Calculated properties

LDA predicts that SrPtO3 [Cmcm] has a transverse sound velocity vt of the polycrystalline aggregate of 2.903 km s⁻¹ and a Debye temperature from elastic constants of 423.2 K.
rVV10 gives Ga2TeS [P63mc] (+1.6% biaxial strain in the (0001) plane) an energy difference ΔE with respect to the unstrained lattice of 3.702 meV per atom and an average in-plane stress (tensile positive) of 1.334 GPa.